Simulation summary

Calculations on Pt<sub>12</sub>TaY<sub>3</sub> (space group P4/mmm, No. 123) with DFT (r2SCAN) yield a principal EFG component V<sub>zz</sub> at the Ta site of -6.03 ×10²¹ V/m², an electric field gradient asymmetry η at the tantalum nucleus of 0.00, a size of the Ta NMR quadrupolar coupling C<sub>Q</sub> of 462 MHz and a highest zero-field quadrupole resonance frequency of the Ta nuclei of 99.0 MHz.

Calculations on CsRb2PuCl5 (space group Immm) with r2SCAN+U yield a volume of 37.8 Å³/atom.

Calculations on MgMn2Fe2(PO4)4 (space group Pm) with r2SCAN+U yield a per-atom electron population of the occupied O(2p) states of 5.1 and an E<sub>F</sub>-referenced center of mass of the occupied O 2p partial DOS of -4.79 eV.

Calculations on LiBr·2H2O (space group P21/c) with r2SCAN+rVV10 yield a shortest O–H distance of 0.97 angstrom, a shortest Li–O distance of 2.05 angstrom and a shortest H–Br distance of 2.25 angstrom.

With DFT (r2SCAN), we obtain for ordered BaMg<sub>0.5</sub>Zn<sub>2.5</sub> (space group P1, No. 1) a hyperbolic window width of 0.00 eV and a mean ε2 over 800–2500 nm (interband only, no Drude term) of 42.

With DFT (r2SCAN), we obtain for RhHgNaF<sub>6</sub> (space group P-31c, No. 163) an effective mass of electrons of 1.40 m_e.

With r2SCAN+rVV10, we obtain for Bi<sub>2</sub>YbCaK<sub>2</sub> (space group P-4m2, No. 115) an E<sub>hull</sub> of 7 meV/atom, a cohesion energy of 2.72 eV per atom, a ρ<sub>calc</sub> of 4.95 g/cc and a ΔE<sub>f</sub> with SOC of -0.797 eV per atom.

With DFT (r2SCAN), we obtain for Ti4GaP (space group P4/mcc) a size of the Ga NMR quadrupolar coupling C<sub>Q</sub> of 19.6 MHz, a highest zero-field quadrupole resonance frequency of the Ga nuclei of 9.80 MHz, a principal EFG component V<sub>zz</sub> at the P site of 8.33 ×10²¹ V/m² and an electric field gradient asymmetry η at the phosphorus nucleus of 0.00.

Calculations on Au<sub>4</sub>MgY<sub>2</sub>La (space group R-3m, No. 166) with DFT (r2SCAN) yield a volume of 23.2 Å³/atom.

Calculations on TaTe<sub>2</sub>Br<sub>6</sub> (space group P-1, No. 2) with r2SCAN+rVV10 yield a splitting of the top two valence bands of 0.14 eV.

With DFT (r2SCAN), we obtain for Ti2PtSi2 (space group Immm) a closest Si–Si contact distance of 2.29 angstrom, a shortest Pt–Si distance of 2.38 angstrom and a shortest Ti–Si distance of 2.67 angstrom.

Calculations on NiLa<sub>2</sub>N<sub>3</sub> (space group Immm, No. 71) with DFT (r2SCAN) yield an ε<sub>1</sub> at 633 nm of 8.0 and an Im(ε) at 633 nm of 6.6.